Calculated properties

crystal & symmetry & case & theory & r2SCAN E$_{ads}$(H$_{2}$O, molecular) [eV] \\
\hline
V2Sb & I4/mmm & (100) surface & r²SCAN & -1.27 \\
tetragonal CuGa$_{2}$Te$_{4}$(0 0 1) & I-42m & - & r²SCAN & -0.37 \\